Computed values

The reaction ZrCl4 → ZrCl3* + Cl* (dissociative adsorption) on clean a-InGaZnO$_{4}$ slab (periodic cell with a 1.16 nm² cross section) was studied in transition-state theory on r2SCAN+rVV10 (remark: this method missed its lab check on barriers; one patch of a glass that a learned potential made), where its log10 k for the surface reaction of the adsorbed reactant (k in s⁻¹, 100 °C) equals 6.2, its log10 k for the surface reaction of the adsorbed reactant (k in s⁻¹, 200 °C) equals 7.4, its log10 k for the surface reaction of the adsorbed reactant (k in s⁻¹, 300 °C) equals 8.3 and its log10 k for the surface reaction of the adsorbed reactant (k in s⁻¹, 400 °C) equals 8.8. The etch step (*Si)2Si(OH)2 + H2O(g) + H2O(g) → (*Si)Si(OH)3 + *SiH + H2O(g) (H2O breaking the Si-Si back bond, with a second H2O as the proton's relay; once the site has reacted with 1 H2O) on Si$_{0.5}$Ge$_{0.5}$(100)-2×1 with one H saturating the dangling bond of each dimer atom (Si site, nearest neighbors before the step: O 1.64 Å, O 1.65 Å, Si 2.36 Å, Si 2.36 Å, bond broken: 2.36 Å, cell area: 1.22 nm²) was studied in transition-state theory on r2SCAN+rVV10 (remark: this method missed its lab check on barriers; one random arrangement of the alloy), where its log₁₀ of the surface reaction rate constant k (s⁻¹) from the adsorbed state at 25 °C equals -12.6, its log₁₀ of the surface reaction rate constant k (s⁻¹) from the adsorbed state at 250 °C equals -2.5 and its log₁₀ of the surface reaction rate constant k (s⁻¹) from the adsorbed state at 600 °C equals 2.8. The reaction N-H* + N-Ta(NMe2)4* → (N)2Ta(NMe2)3* + HNMe2 (later ligand exchange; following N-H* + Ta(NMe2)5 → N-Ta(NMe2)4* + HNMe2; the grafted Ta is bonded to one NH of the surface) on β-Si3N4(0001) with 6.0 NH2 and 6.0 NH per nm² (1.50 nm² cell) was studied in transition-state theory on HSE06-D3(BJ)//r2SCAN+rVV10 with a ωB97M-V cluster correction (remark: r2SCAN+rVV10 missed its lab check on barriers; may be largely strain), where its log10 of the barrier-crossing rate constant (k in s⁻¹) at 100 °C equals -7.9, its log10 of the barrier-crossing rate constant (k in s⁻¹) at 200 °C equals -3.5, its log10 of the barrier-crossing rate constant (k in s⁻¹) at 300 °C equals -0.7 and its log10 of the barrier-crossing rate constant (k in s⁻¹) at 400 °C equals 1.3. Within transition-state theory on ωB97M-V//r2SCAN+rVV10, the reaction OH* + EtOH → OEt* + H2O (surface group's replacement) on hydroxylated (001) surface of anatase TiO$_{2}$, bearing 4.7 terminal OH groups per square nanometre (1.28 nm² slab cell) (remark: not checked against measurements; the products lie above the transition state) is found to have a log10 k (s⁻¹) for barrier crossing from the adsorbed state, 400 °C of 10.5. The etch step (*O)SiF3 + HF(g) + NH3(g) → *OH + NH3(g) + SiF4(g) (HF breaking the last Si-O back bond, with NH3 as the proton's relay; once the site has reacted with 2 HF) on NH$_{2}$-terminated α-cristobalite SiO$_{2}$(101) at 4.9 NH$_{2}$ nm⁻² (periodic slab with a lateral area of 1.63 nm²) was studied in transition-state theory on HSE06-D3(BJ)//r2SCAN+rVV10 with a CCSD(T) cluster correction (remark: r2SCAN+rVV10 missed its lab check on barriers; the products lie above the transition state; the surface is metastable, as it has a lower form), where its log10 of the rate constant in per second for surmounting the barrier from an intermediate at 25 °C equals 2.9, its log10 of the rate constant in per second for surmounting the barrier from an intermediate at 250 °C equals 7.5 and its log10 of the rate constant in per second for surmounting the barrier from an intermediate at 600 °C equals 10.0. The reaction Si2H5* → SiH2* + SiH3* (decomposition of an adsorbed fragment; the group's SiH3 moves to a surface Ge atom that is three or more bonds from its site, and its Si atom bonds to a surface Ge atom that is two bonds from its site) at the two atoms of one dimer (Ge-Si2H5 and Ge-H) on clean Ge(001)-(2×1) apart from the reaction site (2.56 nm² slab cell) was studied in transition-state theory on HSE06-D3(BJ)//r2SCAN+rVV10 (remark: r2SCAN+rVV10 missed its lab check on barriers; a higher saddle may lie on the way; a lower path may exist; a state with two lone dangling bonds may have a lower, spin-polarized form; other bonds change too; the reference surface relaxed to a lower form), where its log10(k/s⁻¹) at 300 °C equals -8.0, its log10(k/s⁻¹) at 400 °C equals -5.0 and its log10(k/s⁻¹) at 500 °C equals -2.7. Within transition-state theory on HSE06-D3(BJ)//r2SCAN+rVV10 with a ωB97M-V cluster correction, the etch step (*Si)(*SiH)2SiF + HF(g) + H2O(g) → (*Si)(*SiH)SiF2 + *SiH2 + H2O(g) (HF breaking the Si-Si chain bond, with H2O as the proton's relay) on hydrogen-terminated silicon (110) with one Si-H bond per top-layer atom (periodic slab with a lateral area of 1.25 nm²) (remark: r2SCAN+rVV10 missed its lab check on barriers; a lower path may exist) is found to have a log₁₀ of the surface reaction rate constant k (s⁻¹) from the adsorbed state at 25 °C of -22.9, a log₁₀ of the surface reaction rate constant k (s⁻¹) from the adsorbed state at 250 °C of -8.4 and a log₁₀ of the surface reaction rate constant k (s⁻¹) from the adsorbed state at 600 °C of -0.6. The ligand transfer F* + AlH(CH3)2 → H* + AlF(CH3)2, which hands H to a top Al atom (originally bonded to 6 F) on α-AlF$_{3}$(01$\bar{1}$2) at the hexacoordinated surface site (lateral cell area of 1.92 nm²) was studied in transition-state theory on ωB97M-V//r2SCAN+rVV10 (remark: r2SCAN+rVV10 missed its lab check on barriers; a higher saddle may lie on the way; a lower path may exist; the products lie above the transition state), where its lg k from the beginning of the path, k in s⁻¹, at 150 °C equals 0.8, its lg k from the beginning of the path, k in s⁻¹, at 250 °C equals 3.2 and its lg k from the beginning of the path, k in s⁻¹, at 350 °C equals 4.8. Within transition-state theory on ωB97M-V//r2SCAN+rVV10, the reaction SiH3* → SiH2* + H* (further dissociation; following SiH3(NiPr2) → SiH3* + NiPr2*; the grafted Si is bonded to one O of the surface) on clean alpha-Al$_{2}$O$_{3}$ (0001) (1.37 nm² slab cell) (remark: not checked against measurements) is found to have a log10(k/s⁻¹) at 100 °C of 7.2, a log10(k/s⁻¹) at 200 °C of 8.3, a log10(k/s⁻¹) at 300 °C of 8.9 and a log10(k/s⁻¹) at 400 °C of 9.4. The ligand transfer Cl* + Zn(C2H5)2 → C2H5* + ZnCl(C2H5), which hands C2H5 to a top Cu atom (originally bonded to 3 Cl) on (110) CuCl surface (lateral cell area of 1.60 nm²) was studied in transition-state theory on r2SCAN+rVV10 (remark: this method missed its lab check on barriers; the products lie above the transition state; the saddle may be that of another motion; the whole slab distorted, so it may not be the real surface), where its log10 k (k in s⁻¹) at 150 °C, starting from the adsorbed state equals 5.7, its log10 k (k in s⁻¹) at 250 °C, starting from the adsorbed state equals 7.1 and its log10 k (k in s⁻¹) at 350 °C, starting from the adsorbed state equals 8.0. The reaction PH2C(CH3)3(g) → PHC(CH3)3* + H* (dissociative adsorption) at the two atoms of one dimer (bare As and bare As) on clean GaAs(001)(2×4)-β2 (top dimer, 2.55 nm² surface cell) was studied in transition-state theory on r2SCAN+rVV10 (remark: this method missed its lab check on barriers; the adsorbed state is at another site), where its log10 k (s⁻¹) for barrier crossing from the adsorbed state, 400 °C equals -0.5, its log10 k (s⁻¹) for barrier crossing from the adsorbed state, 550 °C equals 1.9 and its log10 k (s⁻¹) for barrier crossing from the adsorbed state, 700 °C equals 3.5. Within transition-state theory on r2SCAN+rVV10, the reaction O2 → O* + O* (dissociative adsorption) on adsorbate-free Ir(111) (1.02 nm² slab cell) (remark: this method missed its lab check on barriers) is found to have a log10 k (s⁻¹) for barrier crossing from the adsorbed state, 100 °C of 11.3, a log10 k (s⁻¹) for barrier crossing from the adsorbed state, 200 °C of 11.7, a log10 k (s⁻¹) for barrier crossing from the adsorbed state, 300 °C of 11.9 and a log10 k (s⁻¹) for barrier crossing from the adsorbed state, 400 °C of 12.1.